amorphous SiO2, one Cl2 molecule, at one cell's bottleneck, in a ring of 9 Si and 9 O atoms, centred 2.46 Å from the nearest atom of the undisturbed glass, closest contact Cl to O 2.85 Å / rev-vdW-DF2 on r2SCAN+rVV10 geometries (remark: not checked against measurements; a learned potential made the glass) / activation energy for permeation, from the gas phase to the top of the easiest path through the glass: 0.30 eV / migration barrier from the lowest-energy site to the highest saddle point on the most favorable path through the glass: 0.87 eV
amorphous porous organosilicate (SiCOH) with a 2:3 molar ratio of methyl groups to silicon (Si27C18O45H54 structural model), one HF molecule, closest guest–host pair H···H at 2.25 Å, in one cell's bottleneck centred 2.18 Å from the nearest atom of the glass without the guest / r2SCAN on r2SCAN+rVV10 geometries (remark: not checked against measurements; the glass is a bond-switching model; a lower path may be missing) / activation energy for permeation, from the gas phase to the top of the easiest path through the glass: -0.14 eV / migration barrier from the lowest-energy site to the highest saddle point on the most favorable path through the glass: 0.29 eV